Computed values

crystal, space group, system, theory, ΔH_sol(Co on Al site) [eV], ΔH_sol(Co on Al site) at saturation [eV], misfit volume of substitutional cobalt on the aluminum sublattice [Å^3]
AlNb₃C, #63, dilute solid solution of cobalt, DFT (PBEsol), 0.51, 1.61, -4.3